the reaction SiHCl2* → SiCl2* + H* on Mo/Si-terminated tetragonal MoSi2(110); rev-vdW-DF2 (remark: this method missed its lab check); E$_{TS}$ − E$_{IS}$, with the adsorbed reactant as initial state: 0.41 eV
HCOOH* → COOH* + H* on Rh(211); r²SCAN+rVV10//rev-vdW-DF2 (remark: the same calculation in rev-vdW-DF2 missed its lab check; the slab's lower magnetic state isn't used); E$_{TS}$ − E$_{IS}$, with the adsorbed reactant as initial state: 0.08 eV; transition-state energy referenced to the vapour-phase reactant: -1.11 eV